Computed values

yttrium aluminum garnet (Y3Al5O12), Ir_Al, Wyckoff 16a site, 6-fold coordinated by O, mean neighbour distance 1.92 Å by DD-RSH-CAM → distance from the Ir atom to its nearest neighbour, O (charge +3) 1.89 Å, displacement of the Ir atom from the lattice site (charge +3) 0.00 Å, distance from the Ir atom to its nearest neighbour, O (charge +2) 1.93 Å, displacement of the Ir atom from the lattice site (charge +2) 0.00 Å, distance from the Ir atom to its nearest neighbour, O (charge +1) 1.97 Å, displacement of the Ir atom from the lattice site (charge +1) 0.00 Å
cubic scandium(III) oxide (space group Ia-3, no. 206), Ir_Sc, Wyckoff 8a site, 6-fold coordinated by O, mean neighbour distance 2.12 Å by DD-RSH-CAM → distance from the Ir atom to its nearest neighbour, O (charge -4) 2.03 Å, displacement of the Ir atom from the lattice site (charge -4) 1.27 Å
C-type yttrium(III) oxide, Ir_Y, Wyckoff 8a site, 6-fold coordinated by O, mean neighbour distance 2.28 Å by DD-RSH-CAM (remark: this charge state isn't settled) → distance from the Ir atom to its nearest neighbour, O (charge -3) 1.98 Å, displacement of the Ir atom from the lattice site (charge -3) 1.32 Å